Calculated properties

r²SCAN+rVV10 run on SbO(PO4) (C2/c, #15) finished: enthalpy of formation = -1.99 eV/atom
r2SCAN run on AuInHfO5 (P212121, #19) finished: enthalpy of formation = -2.02 eV/atom